| compound | symmetry | case | functional | remark | result | observed |
|---|---|---|---|---|---|---|
| GeSi2 | P-3m1 | under -1.2% of biaxial strain in the (0001) plane ({111} on the underlying cubic axes) | LDA | - | calculated max. energy gap near EF 0.220 eV; calculated energy gap between occupied and unoccupied states 0.220 eV | - |
| β1-NiZn(110) | - | 9.4 Å thick | RPBE | doubtful: it includes the strain energy of another functional's geometry | surface energy per unit area 1.29 J m⁻² | - |
| In₃Ga₃AsP₂Sb₃ | No. 6 | - | SevenNet-0 (machine-learned potential) | - | bulk modulus K 44 GPa | - |
| ordered Ga₀.₅Al₀.₅Sb | No. 8 | Hg replacing Al (HgAl), -1.5% (112̄0) epitaxial strain, dopant fraction 1/8 | PBE | - | substitutional energy 0.97 eV | - |
| GaAlO3 | R-3 | Zn substituting for Ga, 1 in 8 | PBEsol | - | unit cell dimension a 4.894 Å; c lattice constant 13.28 Å; mean dopant-site bond length (CN = 6) 2.071 Å; volumetric strain based on volume per atom 0.484 % | - |
| CuSiO₃ (copper(II) metasilicate) | No. 8 | - | HSE06 | - | magnetization M 0.20 μB/atom | - |
| ordered In₀.₅Ga₀.₅S | No. 160 | - | PET-OMAD-S+D3(BJ) (machine-learned potential) | - | V/N 22.2 Å³ per atom | - |
| Na3MnCAsO7 | P21/m | - | optB86b-vdW | doubtful: it includes the strain energy of another functional's geometry | enthalpy of formation -1.76 eV/atom | - |
| In₂GeSiO₇ | No. 8 | neutral Si-on-In antisite defect (SiIn), 33 atoms per supercell, pure elements as reference | MACE-MPA-0 (machine-learned potential) | - | ΔEf -1.35 eV | - |
| CdHgSTe | No. 156 | neutral Te-on-S antisite defect (TeS), calculated in a cell of 36 atoms | PBE | - | mean radial shift ⟨Δr⟩ of the defect's first neighbours (negative if inward) 0.205 Å; displacement d_max of the most displaced host atom 0.312 Å | - |
| CoPtGeSi | No. 26 | - | r²SCAN | - | unit cell dimension a 3.447 Å; b-axis length 6.067 Å; c lattice constant 5.327 Å; mass density 10.57 g/cm³; avg. NN distance rNN 2.309 Å; minimum distance between any two atoms 2.281 Å | - |
| Ag₂Ta₂S₃Te₃ | No. 38 | Zn replacing Ag (ZnAg), 1-in-6 replacement | r²SCAN | - | DOS near EF (about ±0.4 eV) 0.172 states/eV per atom | - |
| SnGeSi4 | Imm2 | (010) surface, 4.0 Å film, hydrogen-capped | LDA | - | ionization potential (IP) 4.77 eV | - |
| L12 Fe₃Pd(111) | - | 4.3 Å thick | PBE | - | work function Φ 4.62 eV | - |
| Y₂Ni₂BiSb(112̄0) | No. 160 | 4.5 Å thick | BLYP | - | electron affinity (EA) 2.42 eV | - |
| NbW₂S₄Se₂ | No. 8 | I replacing S (IS) (site 3 of 4), 1-in-12 replacement | r²SCAN | doubtful: it includes the strain energy of another functional's geometry | substitutional energy 1.12 eV | - |
| CaMgO₄(001) | No. 14 | 7.8 Å thick | PBE | - | electron affinity (EA) 1.35 eV | - |
| LiInSnO₄ | No. 26 | neutral In vacancy (VIn), 28 atoms per supercell, pure elements as reference | PET-OMat-S (machine-learned potential) | - | ΔEf 8.35 eV | - |
| ZrO₂ (zirconium(IV) oxide) | No. 137 | (100) slab, 10.8 Å thick | LAK | - | ionization potential (IP) 6.13 eV | - |
| ordered HgSe₀.₅Te₀.₅(110) | No. 26 | 7.7 Å thick | PBE | - | ionization potential (IP) 5.00 eV | - |
| ordered Ga₀.₅Al₀.₅N | No. 156 | neutral Al vacancy (VAl), calculated in a cell of 36 atoms | PW91 | - | net μ_spin per cell 3 μB; maximum spin magnetic moment on a single atom 0.669 μB | - |
| Sn₄SiCGe₄ | No. 44 | - | PET-OMat-S (machine-learned potential) | - | enthalpy of formation 0.31 eV/atom | - |
| CdSb | Pbca | - | r²SCAN | doubtful: it includes the strain energy of another functional's geometry | enthalpy of formation -0.09 eV/atom | formation enthalpy -15.1 kJ/mol (298 K) |
| HgZnS2 | P3m1 | Al substituting for Hg (site 2 of 3), 1 in 9 | PET-OMat-S (machine-learned potential) | - | substitutional energy -2.01 eV | - |